According to ωB97M-V/SMD//B3LYP-D4, intermediate IM2 in the Si-O bond-breaking reaction of NH2O⁻(aq) with the SiO2 model cluster Si(OSiH3)2(OH)-OSiH3 (3 further explicit waters, etchant at 1 mol/L, associative path; at this point: adduct) has a Si-O Wiberg bond order (bond to the leaving group) of 0.51, an intrinsic atomic orbital charge on the central Si of 1.77 e and an intrinsic atomic orbital charge on the leaving O of -1.02 e.

At the ωB97M-V/SMD//B3LYP-D4 level, the first transition state in the aqueous cleavage of the Si-O bond of SiF3-OAs(OH)2 (a cluster model of arsenic-doped oxide) by HF (3 further explicit waters, etchant at 1 mol/L, associative path; at this point: Si-F forms and H transfer) shows a Si-O Wiberg bond order (bond to the leaving group) of 0.81, an intrinsic atomic orbital charge on the central Si of 2.07 e, an intrinsic atomic orbital charge on the leaving O of -0.96 e and a Si-F Wiberg bond order (forming bond) of 0.15.

At the ωB97M-V/SMD//B3LYP-D4 level, the first intermediate in the aqueous cleavage of the Si-O bond of Si(OSiH3)2(OH)-OSiH3 (a cluster model of SiO2) by HF2⁻ with NH4⁺ (3 further explicit waters, etchant at 1 mol/L, its parts already together, associative path; at this point: adduct) shows a Si-O Wiberg bond order (bond to the leaving group) of 0.53, an intrinsic atomic orbital charge on the central Si of 1.88 e, an intrinsic atomic orbital charge on the leaving O of -1.01 e and a Si-F Wiberg bond order (new bond) of 0.47.

According to ωB97M-V/SMD//B3LYP-D4, the intermediate in the aqueous cleavage of the Si-O bond of SiF2-O in the ring SiF2O(SiH2O) (a cluster model of strained SiO2) by F⁻ (3 further explicit waters, etchant at 1 mol/L, associative path; at this point: adduct) has a Si-O Wiberg bond order (bond to the leaving group) of 0.48, an intrinsic atomic orbital charge on the central Si of 2.01 e and an intrinsic atomic orbital charge on the leaving O of -1.02 e.